First-principles data

Crystal  System  Theory  Remark  Thermodynamic transition level ε(0/-2) relative to the valence band maximum of amorphous InGaZnO4 [eV]
interstitial O near the interface of amorphous SiO2 on amorphous InGaZnO4  3.2 Å into the amorphous InGaZnO4 from interface 2, bonded to 2 In + 1 O at charge +1, bonded to 3 In + 1 Zn at charge -2  TASK  one site in one model; includes a wider rearrangement of the stack; the same calculation in HSE06 missed its lab check  1.35